Relaxed structures from a DFT study of Mg substituting for Cu at the coincidence interface of Al-terminated θ-CuAl2(001) with two sheets of graphene

They can include metastable forms and reference structures, such as a clean host or a free molecule. Learned potentials proposed many of the starting structures, and made any amorphous part.

A slab (Al60C80Cu29Mg), relaxed in r2SCAN+rVV10 with the first 58 atoms held:
170
Lattice="5.9905 5.9905 0 -11.981 5.9905 0 0 0 29.23" pbc="T T F"
C -1.664 1.918 9.841
C -3.055 2.309 9.832
C 0.729 2.502 9.838
C -0.66 2.914 9.816
C -5.859 3.106 9.823
C -1.061 4.307 9.814
C -2.451 4.716 9.832
C -7.655 4.902 9.823
C 1.332 4.911 9.85
C -9.041 5.315 9.835
C -0.06 5.302 9.836
C -5.254 5.507 9.826
C 3.722 5.499 9.838
C 2.335 5.91 9.822
C -11.84 6.102 9.85
C -2.864 6.102 9.829
C -4.254 6.506 9.815
C -9.45 6.704 9.817
C -10.842 7.105 9.822
C 1.934 7.302 9.817
C -8.452 7.706 9.832
C 0.545 7.71 9.835
C -4.659 7.897 9.829
C -6.044 8.309 9.832
C -2.257 8.504 9.838
C -8.843 9.097 9.841
C -1.26 9.5 9.814
C -6.454 9.7 9.814
C -7.846 10.1 9.816
C -5.459 10.701 9.836
C 1.737 3.51 9.893
C -3.456 3.708 9.882
C -4.858 4.113 9.86
C -6.648 5.902 9.86
C 4.729 6.506 9.893
C -0.46 6.701 9.895
C -1.862 7.109 9.878
C -7.053 7.305 9.882
C -3.652 8.898 9.878
C -4.059 10.301 9.895
Cu -1.098 0.675 12.141
Cu 1.895 3.673 12.141
Cu -3.961 3.789 12.129
Cu -6.971 6.799 12.129
Cu -0.973 6.787 12.128
Cu -3.974 9.788 12.128
Al -3.086 1.701 13.387
Al -0.11 2.755 13.391
Al -7.935 4.728 13.38
Al -1.942 4.727 13.384
Al 3.975 4.66 13.391
Al -10.982 5.792 13.383
Al -4.933 5.828 13.38
Al 1.022 5.769 13.383
Al -9.06 7.675 13.387
Al -3.03 7.73 13.375
Al -6.034 8.819 13.384
Al -0.043 8.815 13.38
C -0.331 1.433 6.49
C -1.724 1.837 6.49
C 0.672 2.436 6.489
C -4.524 2.631 6.49
C -5.918 3.035 6.489
C -2.128 3.231 6.49
C -3.522 3.634 6.491
C 0.268 3.829 6.489
C -1.125 4.233 6.489
C -6.321 4.428 6.488
C 2.664 4.428 6.49
C -7.715 4.832 6.489
C 1.271 4.832 6.49
C -3.925 5.028 6.49
C -5.319 5.431 6.489
C 3.667 5.431 6.489
C -10.515 5.627 6.491
C -1.529 5.627 6.49
C -11.908 6.03 6.49
C -2.922 6.03 6.489
C -8.119 6.226 6.49
C 0.867 6.226 6.491
C -9.512 6.629 6.489
C -0.526 6.629 6.492
C -5.722 6.825 6.49
C 3.263 6.825 6.489
C -7.116 7.228 6.491
C 1.87 7.228 6.489
C -3.326 7.424 6.489
C -4.72 7.827 6.489
C -9.916 8.023 6.489
C -0.93 8.023 6.491
C -2.324 8.426 6.491
C -7.519 8.622 6.49
C -8.913 9.025 6.49
C -5.123 9.221 6.49
C -6.517 9.624 6.489
C -2.727 9.82 6.491
C -4.12 10.223 6.492
C -6.921 11.018 6.489
Cu -1.042 0.73 14.512
Cu 1.955 3.728 14.517
Cu -3.998 3.768 14.502
Cu -6.997 6.762 14.521
Cu -1.008 6.766 14.506
Cu -3.996 9.755 14.508
Al 1.02 1.683 15.708
Al -1.965 2.798 15.701
Al -6.049 4.725 15.708
Al -0.077 4.708 15.708
Al -9.035 5.808 15.722
Al -3.061 5.819 15.708
Al 2.904 5.789 15.709
Al -4.966 7.708 15.721
Al 1.031 7.714 15.707
Al -7.957 8.782 15.721
Al -1.951 8.812 15.71
Al -6.062 10.682 15.71
Cu -1.029 0.748 16.902
Cu 1.967 3.74 16.907
Cu -4.007 3.767 16.899
Cu -1.016 6.764 16.906
Cu -4.009 9.752 16.904
Cu -7.003 6.75 16.965
Al -3.052 1.729 18.077
Al -0.062 2.789 18.083
Al -7.978 4.739 18.129
Al -1.976 4.728 18.078
Al 4.003 4.708 18.082
Al -10.959 5.805 18.073
Al -4.981 5.79 18.108
Al 1.005 5.791 18.076
Al -9.018 7.72 18.123
Al -3.055 7.714 18.079
Al -6.05 8.769 18.121
Al -0.053 8.801 18.081
Cu -1.018 0.771 19.283
Cu -3.995 3.751 19.298
Cu 1.954 3.768 19.288
Cu -1.013 6.775 19.297
Cu -4.034 9.757 19.284
Cu -7.006 6.759 19.445
Al -6.014 4.655 20.444
Al -3.014 5.788 20.439
Al 2.905 5.829 20.413
Al -1.997 8.831 20.44
Al -6.11 10.709 20.423
Al 1.045 1.716 20.476
Al -1.965 2.807 20.454
Al -0.109 4.723 20.452
Al -9.11 5.779 20.488
Al -4.882 7.702 20.488
Al 1.024 7.723 20.487
Al -8.043 8.833 20.523
Cu -1.014 0.759 21.707
Cu 1.898 3.8 21.704
Cu -1.006 6.791 21.749
Cu -4.117 9.738 21.716
Cu -4.02 3.722 21.775
Al -6.971 6.691 21.962
Al -0.262 8.994 22.65
Al -3.038 1.69 22.724
Al -0.106 2.802 22.732
Al -1.91 4.673 22.713
Al -10.906 5.888 22.703
Al -4.585 5.86 22.724
Al 1.056 5.867 22.688
Al -6.252 9.123 22.688
Al 3.798 4.907 22.814
Al -2.949 7.862 22.818
Al -8.316 4.697 23.004
Mg -9.095 7.969 23.237

A slab (Al60C80Cu29Mg), relaxed in r2SCAN+rVV10 with the first 58 atoms held:
170
Lattice="5.9905 5.9905 0 -11.981 5.9905 0 0 0 29.23" pbc="T T F"
C -1.664 1.918 9.841
C -3.055 2.309 9.832
C 0.729 2.502 9.838
C -0.66 2.914 9.816
C -5.859 3.106 9.823
C -1.061 4.307 9.814
C -2.451 4.716 9.832
C -7.655 4.902 9.823
C 1.332 4.911 9.85
C -9.041 5.315 9.835
C -0.06 5.302 9.836
C -5.254 5.507 9.826
C 3.722 5.499 9.838
C 2.335 5.91 9.822
C -11.84 6.102 9.85
C -2.864 6.102 9.829
C -4.254 6.506 9.815
C -9.45 6.704 9.817
C -10.842 7.105 9.822
C 1.934 7.302 9.817
C -8.452 7.706 9.832
C 0.545 7.71 9.835
C -4.659 7.897 9.829
C -6.044 8.309 9.832
C -2.257 8.504 9.838
C -8.843 9.097 9.841
C -1.26 9.5 9.814
C -6.454 9.7 9.814
C -7.846 10.1 9.816
C -5.459 10.701 9.836
C 1.737 3.51 9.893
C -3.456 3.708 9.882
C -4.858 4.113 9.86
C -6.648 5.902 9.86
C 4.729 6.506 9.893
C -0.46 6.701 9.895
C -1.862 7.109 9.878
C -7.053 7.305 9.882
C -3.652 8.898 9.878
C -4.059 10.301 9.895
Cu -1.098 0.675 12.141
Cu 1.895 3.673 12.141
Cu -3.961 3.789 12.129
Cu -6.971 6.799 12.129
Cu -0.973 6.787 12.128
Cu -3.974 9.788 12.128
Al -3.086 1.701 13.387
Al -0.11 2.755 13.391
Al -7.935 4.728 13.38
Al -1.942 4.727 13.384
Al 3.975 4.66 13.391
Al -10.982 5.792 13.383
Al -4.933 5.828 13.38
Al 1.022 5.769 13.383
Al -9.06 7.675 13.387
Al -3.03 7.73 13.375
Al -6.034 8.819 13.384
Al -0.043 8.815 13.38
Mg -0.54 0.988 2.846
C -0.248 1.49 6.496
C -1.642 1.893 6.494
C 0.755 2.493 6.491
C -4.442 2.688 6.485
C -5.835 3.091 6.483
C -2.045 3.287 6.489
C -3.439 3.69 6.487
C 0.351 3.886 6.486
C -1.043 4.289 6.485
C -6.239 4.485 6.482
C 2.747 4.485 6.484
C -7.632 4.888 6.483
C 1.354 4.888 6.484
C -3.843 5.084 6.484
C -5.236 5.487 6.483
C 3.75 5.487 6.487
C -10.432 5.683 6.491
C -1.446 5.683 6.484
C -11.825 6.086 6.495
C -2.84 6.087 6.484
C -8.036 6.282 6.484
C 0.95 6.282 6.484
C -9.429 6.686 6.485
C -0.444 6.686 6.485
C -5.64 6.881 6.483
C 3.346 6.881 6.488
C -7.033 7.285 6.484
C 1.952 7.285 6.484
C -3.244 7.48 6.483
C -4.637 7.884 6.483
C -9.833 8.079 6.485
C -0.847 8.079 6.484
C -2.241 8.483 6.484
C -7.437 8.678 6.483
C -8.83 9.082 6.483
C -5.041 9.277 6.486
C -6.434 9.681 6.485
C -2.645 9.876 6.485
C -4.038 10.28 6.488
C -6.838 11.074 6.489
Cu -1.041 0.731 14.521
Cu 1.949 3.731 14.518
Cu -3.996 3.764 14.505
Cu -6.995 6.763 14.495
Cu -1.005 6.764 14.514
Cu -3.997 9.755 14.505
Al 1.012 1.692 15.72
Al -1.965 2.789 15.714
Al -6.046 4.713 15.69
Al -0.08 4.707 15.723
Al -9.05 5.811 15.7
Al -3.05 5.806 15.712
Al 2.913 5.787 15.721
Al -4.947 7.702 15.7
Al 1.033 7.704 15.713
Al -7.964 8.794 15.7
Al -1.95 8.804 15.713
Al -6.064 10.686 15.713
Cu -1.026 0.747 16.93
Cu 1.967 3.748 16.912
Cu -4.005 3.753 16.903
Cu -7.001 6.753 16.887
Cu -1.012 6.756 16.925
Cu -4.006 9.75 16.899
Al -3.045 1.718 18.111
Al -0.06 2.782 18.108
Al -7.959 4.721 18.078
Al -1.975 4.722 18.101
Al 4.003 4.715 18.113
Al -10.967 5.786 18.099
Al -4.979 5.787 18.074
Al 1.01 5.787 18.112
Al -9.031 7.711 18.078
Al -3.046 7.714 18.095
Al -6.047 8.783 18.077
Al -0.048 8.78 18.108
Cu -1.008 0.75 19.336
Cu -4.003 3.747 19.295
Cu 1.969 3.76 19.303
Cu -7.005 6.751 19.311
Cu -1.025 6.756 19.332
Cu -4.009 9.745 19.294
Al -6.092 4.702 20.377
Al -9.035 5.823 20.386
Al -4.974 7.676 20.384
Al -7.921 8.795 20.381
Al 1.05 1.722 20.473
Al -1.96 2.797 20.48
Al -0.073 4.712 20.485
Al -3.082 5.785 20.467
Al 2.937 5.792 20.499
Al 1.023 7.706 20.494
Al -1.999 8.799 20.495
Al -6.022 10.688 20.495
Cu -4.035 3.776 21.749
Cu -0.978 0.723 21.805
Cu 2.003 3.733 21.757
Cu -1.051 6.783 21.802
Cu -4.011 9.742 21.759
Al -3.089 1.696 22.734
Al -0.09 2.843 22.72
Al 4.142 4.537 22.679
Al -1.948 4.667 22.719
Al -7.955 4.928 22.687
Al -5.245 5.801 22.68
Al 1.066 5.824 22.732
Al -10.735 5.925 22.664
Al -3.276 7.567 22.662
Al -8.769 7.694 22.682
Al -6.058 8.565 22.687
Al -0.18 8.96 22.676

A slab (Al60C80Cu30), relaxed in r2SCAN+rVV10 with the first 58 atoms held:
170
Lattice="5.9905 5.9905 0 -11.981 5.9905 0 0 0 29.23" pbc="T T F"
C -1.664 1.918 9.841
C -3.055 2.309 9.832
C 0.729 2.502 9.838
C -0.66 2.914 9.816
C -5.859 3.106 9.823
C -1.061 4.307 9.814
C -2.451 4.716 9.832
C -7.655 4.902 9.823
C 1.332 4.911 9.85
C -9.041 5.315 9.835
C -0.06 5.302 9.836
C -5.254 5.507 9.826
C 3.722 5.499 9.838
C 2.335 5.91 9.822
C -11.84 6.102 9.85
C -2.864 6.102 9.829
C -4.254 6.506 9.815
C -9.45 6.704 9.817
C -10.842 7.105 9.822
C 1.934 7.302 9.817
C -8.452 7.706 9.832
C 0.545 7.71 9.835
C -4.659 7.897 9.829
C -6.044 8.309 9.832
C -2.257 8.504 9.838
C -8.843 9.097 9.841
C -1.26 9.5 9.814
C -6.454 9.7 9.814
C -7.846 10.1 9.816
C -5.459 10.701 9.836
C 1.737 3.51 9.893
C -3.456 3.708 9.882
C -4.858 4.113 9.86
C -6.648 5.902 9.86
C 4.729 6.506 9.893
C -0.46 6.701 9.895
C -1.862 7.109 9.878
C -7.053 7.305 9.882
C -3.652 8.898 9.878
C -4.059 10.301 9.895
Cu -1.098 0.675 12.141
Cu 1.895 3.673 12.141
Cu -3.961 3.789 12.129
Cu -6.971 6.799 12.129
Cu -0.973 6.787 12.128
Cu -3.974 9.788 12.128
Al -3.086 1.701 13.387
Al -0.11 2.755 13.391
Al -7.935 4.728 13.38
Al -1.942 4.727 13.384
Al 3.975 4.66 13.391
Al -10.982 5.792 13.383
Al -4.933 5.828 13.38
Al 1.022 5.769 13.383
Al -9.06 7.675 13.387
Al -3.03 7.73 13.375
Al -6.034 8.819 13.384
Al -0.043 8.815 13.38
C -0.214 1.422 6.483
C -1.607 1.826 6.484
C 0.789 2.425 6.483
C -4.407 2.62 6.484
C -5.8 3.024 6.483
C -2.011 3.219 6.483
C -3.404 3.623 6.484
C 0.385 3.818 6.483
C -1.008 4.222 6.483
C -6.204 4.417 6.482
C 2.781 4.417 6.483
C -7.597 4.821 6.483
C 1.388 4.821 6.484
C -3.808 5.016 6.484
C -5.201 5.42 6.483
C 3.784 5.42 6.483
C -10.397 5.616 6.484
C -1.412 5.615 6.484
C -11.791 6.019 6.484
C -2.805 6.019 6.483
C -8.001 6.214 6.484
C 0.985 6.215 6.484
C -9.395 6.618 6.483
C -0.409 6.618 6.485
C -5.605 6.814 6.483
C 3.381 6.813 6.483
C -6.998 7.217 6.485
C 1.987 7.217 6.483
C -3.209 7.413 6.483
C -4.602 7.816 6.483
C -9.798 8.012 6.482
C -0.813 8.012 6.485
C -2.206 8.415 6.484
C -7.402 8.611 6.484
C -8.796 9.014 6.483
C -5.006 9.21 6.484
C -6.399 9.613 6.483
C -2.61 9.809 6.484
C -4.003 10.212 6.486
C -6.803 11.007 6.483
Cu -1.041 0.731 14.517
Cu 1.951 3.73 14.519
Cu -3.998 3.766 14.506
Cu -6.995 6.763 14.504
Cu -1.005 6.763 14.51
Cu -3.997 9.755 14.511
Al 1.016 1.69 15.718
Al -1.968 2.795 15.708
Al -6.048 4.715 15.697
Al -0.078 4.703 15.717
Al -9.046 5.807 15.709
Al -3.054 5.809 15.711
Al 2.91 5.786 15.718
Al -4.951 7.705 15.709
Al 1.036 7.705 15.711
Al -7.963 8.791 15.706
Al -1.953 8.804 15.715
Al -6.062 10.686 15.715
Cu -1.028 0.75 16.915
Cu 1.969 3.743 16.916
Cu -4.008 3.759 16.908
Cu -7.002 6.753 16.905
Cu -1.011 6.753 16.911
Cu -4.007 9.749 16.911
Al -3.048 1.724 18.093
Al -0.058 2.782 18.102
Al -7.97 4.723 18.094
Al -1.979 4.722 18.096
Al 4.001 4.714 18.101
Al -10.973 5.782 18.094
Al -4.976 5.785 18.088
Al 1.011 5.781 18.095
Al -9.035 7.712 18.092
Al -3.042 7.718 18.091
Al -6.037 8.78 18.094
Al -0.048 8.781 18.096
Cu -1.018 0.754 19.312
Cu -4.01 3.755 19.304
Cu 1.974 3.752 19.312
Cu -7.006 6.751 19.303
Cu -1.016 6.751 19.309
Cu -4.01 9.744 19.308
Al 1.03 1.705 20.479
Al -1.96 2.805 20.472
Al -6.063 4.702 20.466
Al -0.074 4.703 20.477
Al -9.054 5.803 20.472
Al -3.065 5.801 20.474
Al 2.925 5.801 20.479
Al -4.959 7.694 20.472
Al 1.032 7.697 20.475
Al -7.952 8.797 20.471
Al -1.961 8.796 20.477
Al -6.061 10.69 20.477
Cu -4.012 3.753 21.749
Cu -7.008 6.749 21.748
Cu -1.014 0.757 21.76
Cu 1.978 3.756 21.758
Cu -1.018 6.75 21.758
Cu -4.011 9.743 21.754
Al -3.089 1.686 22.72
Al -0.099 2.834 22.721
Al -7.929 4.68 22.72
Al -1.941 4.676 22.72
Al 4.058 4.67 22.721
Al -10.911 5.829 22.717
Al -4.941 5.815 22.719
Al 1.063 5.833 22.718
Al -9.078 7.677 22.72
Al -3.105 7.662 22.713
Al -6.083 8.816 22.721
Al -0.097 8.827 22.718

A slab (Al60C80Cu29Mg), relaxed in r2SCAN+rVV10 with the first 58 atoms held:
170
Lattice="5.9905 5.9905 0 -11.981 5.9905 0 0 0 29.23" pbc="T T F"
C -1.664 1.918 9.841
C -3.055 2.309 9.832
C 0.729 2.502 9.838
C -0.66 2.914 9.816
C -5.859 3.106 9.823
C -1.061 4.307 9.814
C -2.451 4.716 9.832
C -7.655 4.902 9.823
C 1.332 4.911 9.85
C -9.041 5.315 9.835
C -0.06 5.302 9.836
C -5.254 5.507 9.826
C 3.722 5.499 9.838
C 2.335 5.91 9.822
C -11.84 6.102 9.85
C -2.864 6.102 9.829
C -4.254 6.506 9.815
C -9.45 6.704 9.817
C -10.842 7.105 9.822
C 1.934 7.302 9.817
C -8.452 7.706 9.832
C 0.545 7.71 9.835
C -4.659 7.897 9.829
C -6.044 8.309 9.832
C -2.257 8.504 9.838
C -8.843 9.097 9.841
C -1.26 9.5 9.814
C -6.454 9.7 9.814
C -7.846 10.1 9.816
C -5.459 10.701 9.836
C 1.737 3.51 9.893
C -3.456 3.708 9.882
C -4.858 4.113 9.86
C -6.648 5.902 9.86
C 4.729 6.506 9.893
C -0.46 6.701 9.895
C -1.862 7.109 9.878
C -7.053 7.305 9.882
C -3.652 8.898 9.878
C -4.059 10.301 9.895
Cu -1.098 0.675 12.141
Cu 1.895 3.673 12.141
Cu -3.961 3.789 12.129
Cu -6.971 6.799 12.129
Cu -0.973 6.787 12.128
Cu -3.974 9.788 12.128
Al -3.086 1.701 13.387
Al -0.11 2.755 13.391
Al -7.935 4.728 13.38
Al -1.942 4.727 13.384
Al 3.975 4.66 13.391
Al -10.982 5.792 13.383
Al -4.933 5.828 13.38
Al 1.022 5.769 13.383
Al -9.06 7.675 13.387
Al -3.03 7.73 13.375
Al -6.034 8.819 13.384
Al -0.043 8.815 13.38
C -0.212 1.514 6.486
C -3.012 2.309 6.485
C -4.405 2.713 6.486
C -0.616 2.908 6.485
C -2.009 3.312 6.484
C 1.78 3.507 6.487
C 0.387 3.911 6.486
C -4.809 4.106 6.486
C -6.202 4.51 6.486
C 2.783 4.51 6.486
C -2.413 4.705 6.485
C -3.806 5.109 6.485
C -9.002 5.304 6.485
C -0.016 5.304 6.486
C -10.396 5.708 6.485
C -1.41 5.708 6.486
C -6.606 5.903 6.486
C 2.38 5.903 6.485
C -7.999 6.307 6.486
C 0.986 6.307 6.485
C -4.21 6.503 6.485
C 4.776 6.502 6.487
C -5.603 6.906 6.485
C 3.382 6.906 6.486
C -10.799 7.101 6.485
C -1.814 7.101 6.487
C -3.207 7.505 6.487
C -8.403 7.701 6.486
C 0.582 7.7 6.485
C -9.797 8.104 6.486
C -0.811 8.104 6.486
C -6.007 8.3 6.486
C -7.4 8.703 6.485
C -3.611 8.899 6.487
C -5.004 9.302 6.486
C -1.215 9.498 6.485
C -2.608 9.901 6.486
C -7.804 10.097 6.485
C -5.408 10.696 6.486
C -6.801 11.099 6.486
Cu -1.041 0.728 14.516
Cu 1.956 3.723 14.507
Cu -4 3.769 14.501
Cu -6.995 6.763 14.498
Cu -1.006 6.769 14.502
Cu -3.996 9.755 14.535
Al 1.028 1.67 15.702
Al -1.966 2.799 15.704
Al -6.056 4.713 15.696
Al -0.073 4.702 15.696
Al -9.034 5.785 15.732
Al -3.066 5.824 15.695
Al 2.913 5.783 15.709
Al -4.953 7.726 15.727
Al 1.039 7.709 15.7
Al -7.951 8.79 15.7
Al -1.967 8.812 15.724
Al -6.04 10.684 15.732
Cu -1.016 0.739 16.905
Cu 1.98 3.729 16.889
Cu -4.013 3.766 16.905
Cu -6.999 6.755 16.905
Cu -1.016 6.76 16.888
Cu -4.005 9.753 16.993
Al -4.934 5.838 18.047
Al 1.03 5.787 18.039
Al -3.046 1.733 18.076
Al -0.069 2.777 18.06
Al -7.989 4.724 18.147
Al -1.975 4.718 18.064
Al 4.036 4.687 18.076
Al -9.053 7.666 18.073
Al -3.026 7.754 18.14
Al -6.007 8.78 18.141
Al -0.06 8.803 18.076
Al -10.977 5.745 18.169
Cu 1.984 3.744 19.246
Cu -0.98 6.743 19.247
Cu -1.032 0.751 19.288
Cu -3.997 3.766 19.309
Cu -7.008 6.756 19.317
Cu -3.976 9.746 19.515
Al -6.046 4.701 20.303
Al 1.018 1.706 20.41
Al -2.001 2.811 20.434
Al -0.083 4.634 20.371
Al -3.038 5.82 20.42
Al 2.906 5.812 20.384
Al -7.95 8.803 20.406
Al -4.986 7.706 20.458
Al 1.028 7.719 20.451
Al -1.897 8.701 20.548
Al -9.018 5.813 20.568
Al -6.053 10.723 20.589
Cu 1.964 3.714 21.646
Cu -0.907 6.605 21.632
Cu -1.086 0.795 21.725
Cu -4.159 3.79 21.808
Cu -6.964 6.639 21.804
Mg -3.899 9.695 22.37
Al -4.636 6.162 22.641
Al -3.082 1.718 22.697
Al -0.146 2.887 22.676
Al -7.111 4.351 22.691
Al -2.039 4.693 22.741
Al 1.114 5.682 22.651
Al -8.999 7.749 22.739
Al 3.878 4.795 22.755
Al -11.028 6.184 22.804
Al -6.456 8.792 22.785
Al 0.322 8.197 23.12
Al -2.362 7.591 23.224
